Computed values

| formula | symmetry | method | enthalpy of mixing ΔH_mix from the R-3m end members FePt4 and NiPt4 [meV per atom] | Poisson's ratio (Hill) | longitudinal wave speed c_L in a polycrystal [km s⁻¹] | v_t (polycrystal) [km s⁻¹] | Debye temperature from elastic constants [K] |
|---|---|---|---|---|---|---|---|
| FeNiPt8 | P2/m | r2SCAN | -14.78 | 0.363 | 4.300 | 1.996 | 273.3 |